Calculated properties

- orthorhombic Sr₄AuZn₃ [Pmm2]: r2SCAN elastic Debye temperature 161.8 K
- tetragonal Hg₂SiS₄ [I4̄2m]: PBEsol mean electron effective mass 0.19 electron masses